DFT results

Formula	Case	Functional	Remark	Result
amorphous In-Ga-Zn oxide (In:Ga:Zn = 1:1:2)	Zn atom (bonded to 4 O; 2.58 Å from the defect) at interstitial H (charge -1; as a hydroxyl; nearest metals Zn at 2.3 Å, Zn at 2.5 Å, Zn at 2.6 Å, In at 2.9 Å and Zn at 2.9 Å)	LAK on r2SCAN geometries	such values missed their lab check; a learned potential made the glass; it may ionize in a larger cell; metals trap two of the electrons, and in HSE06 such forms are almost never as stable as charge +1; includes a lasting rearrangement of the glass	quadrupole coupling C_Q of ⁶⁷Zn -30.6 MHz
low-density amorphous InGaZnO4 (5.24 g/cm³)	Zn atom (bonded to 4 O; 3.93 Å from the defect) at an O vacancy (charge 0; the missing O was bonded to 1 Ga and 2 Zn; nearest metals Ga at 1.6 Å, Zn at 1.7 Å, Zn at 2.1 Å, Zn at 2.9 Å and Ga at 3.0 Å)	r2SCAN	such values missed their lab check; a learned potential made the glass; includes a lasting rearrangement of the glass	quadrupole coupling C_Q of ⁶⁷Zn 21.9 MHz; field-gradient asymmetry η 0.54
a-In–Ga–Zn–O with cation ratio In:Ga:Zn = 5:1:6	Zn atom (bonded to 4 O; 3.78 Å from the defect) at interstitial H (charge +1; as a hydroxyl; nearest metals Zn at 2.4 Å, Zn at 2.5 Å, In at 2.5 Å, Zn at 2.5 Å and Ga at 2.6 Å)	r2SCAN	such values missed their lab check; a learned potential made the glass	quadrupole coupling C_Q of ⁶⁷Zn -16.5 MHz; field-gradient asymmetry η 0.56
amorphous In-Zn oxide (In:Zn = 1:3)	Zn atom (bonded to 4 O; 2.68 Å from the defect) (the higher in coupling of 2 such) at interstitial H (charge +1; as a hydroxyl; nearest metals Zn at 2.5 Å, Zn at 2.5 Å, Zn at 2.5 Å, Zn at 2.6 Å and Zn at 2.7 Å)	HSE06 on r2SCAN geometries	such values missed their lab check; a learned potential made the glass	quadrupole coupling C_Q of ⁶⁷Zn 20.3 MHz
Ga-Zn-O in the amorphous phase (Ga:Zn at. ratio 1:5)	Zn atom (neighbours O at 1.89, 1.93 and 1.99 Å; H at 1.81 Å; nearest metal Zn at 3.01 Å; 1.76 Å from the defect) at an O vacancy holding one H (charge -1; as H on metal; the missing O was bonded to 4 Zn; nearest metals Zn at 1.8 Å, Zn at 1.8 Å, Zn at 2.2 Å, Zn at 2.7 Å and Zn at 3.3 Å)	r2SCAN	such values missed their lab check; a learned potential made the glass; metals trap two of the electrons, and in HSE06 such forms are almost never as stable as charge +1; the sign means little, as η is near 1	quadrupole coupling C_Q of ⁶⁷Zn -18.7 MHz; field-gradient asymmetry η 0.94
amorphous In-Ga-Zn oxide (In:Ga:Zn = 1:1:4)	Zn atom (with a share of the trapped electrons; neighbours O at 1.91, 1.99 and 2.10 Å; nearest metal Zn at 2.42 Å; 1.83 Å from the defect) at an O vacancy (charge 0; the missing O was bonded to 1 In and 3 Zn; nearest metals Zn at 1.5 Å, Zn at 1.7 Å, Zn at 1.8 Å, In at 2.3 Å and Zn at 3.3 Å)	HSE06 on r2SCAN geometries	such values missed their lab check; a learned potential made the glass	quadrupole coupling C_Q of ⁶⁷Zn 21.3 MHz; field-gradient asymmetry η 0.79
a-In–Ga–Zn–O with cation ratio In:Ga:Zn = 2:1:3	Zn atom (bonded to 4 O at 1.90 to 2.06 Å), defect-free, quenched sample 2	r2SCAN	such values missed their lab check; a learned potential made the glass	quadrupole coupling C_Q of ⁶⁷Zn -22.0 MHz; field-gradient asymmetry η 0.81
Ga-Zn-O in the amorphous phase (Ga:Zn at. ratio 1:2)	Zn atom (bonded to 3 O and 1 H; to 4 O without the defect; 1.69 Å from the defect) at an O vacancy holding one H (charge -1; as H on metal; the missing O was bonded to 4 Zn; nearest metals Zn at 1.6 Å, Zn at 1.8 Å, Zn at 1.9 Å, Zn at 2.1 Å and Zn at 2.9 Å)	LAK on r2SCAN geometries	such values missed their lab check; a learned potential made the glass; it may ionize in a larger cell; metals trap two of the electrons, and in HSE06 such forms are almost never as stable as charge +1	quadrupole coupling C_Q of ⁶⁷Zn 20.0 MHz
Ga-Zn-O in the amorphous phase (Ga:Zn at. ratio 5:1)	Zn atom (bonded to 4 O; 2.90 Å from the defect) at interstitial H (charge -1; as a hydroxyl; nearest metals Ga at 2.4 Å, Ga at 2.4 Å, Zn at 2.9 Å, Ga at 2.9 Å and Ga at 3.3 Å)	HSE06 on r2SCAN geometries	such values missed their lab check; a learned potential made the glass; metals trap two of the electrons, and in HSE06 such forms are almost never as stable as charge +1; the sign means little, as η is near 1	quadrupole coupling C_Q of ⁶⁷Zn 8.1 MHz
amorphous In-Ga-Zn oxide (In:Ga:Zn = 2:1:1)	Zn atom (bonded to 4 O; 3.98 Å from the defect) at interstitial H (charge -1; as H on metal; nearest metals Ga at 1.7 Å, Ga at 1.7 Å, Ga at 2.8 Å, Ga at 3.1 Å and Zn at 3.3 Å)	r2SCAN	such values missed their lab check; a learned potential made the glass; usually not the lowest form at this charge	quadrupole coupling C_Q of ⁶⁷Zn 26.3 MHz; field-gradient asymmetry η 0.27
In-Zn-O in the amorphous phase (In:Zn at. ratio 1:1)	Zn atom (bonded to 4 O; 3.93 Å from the defect) at interstitial H (charge -1; as a hydroxyl; nearest metals Zn at 2.5 Å, In at 2.6 Å, In at 2.7 Å, Zn at 2.8 Å and In at 2.8 Å)	r2SCAN	such values missed their lab check; a learned potential made the glass; it may ionize in a larger cell; metals trap two of the electrons, and in HSE06 such forms are almost never as stable as charge +1; includes a lasting rearrangement of the glass	quadrupole coupling C_Q of ⁶⁷Zn 23.6 MHz; field-gradient asymmetry η 0.40
In-Zn-O in the amorphous phase (In:Zn at. ratio 2:1)	Zn atom (with a share of the trapped electrons; neighbours O at 1.90, 1.94 and 2.19 Å; nearest metal In at 2.72 Å; 1.76 Å from the defect) at an O vacancy holding one H (charge -1; as H on metal; the missing O was bonded to 3 In and 1 Zn; nearest metals Zn at 1.8 Å, In at 1.8 Å, In at 2.2 Å, Zn at 2.9 Å and In at 3.2 Å)	HSE06 on r2SCAN geometries	such values missed their lab check; a learned potential made the glass; it may ionize in a larger cell; metals trap two of the electrons, and in HSE06 such forms are almost never as stable as charge +1	quadrupole coupling C_Q of ⁶⁷Zn 27.2 MHz; field-gradient asymmetry η 0.61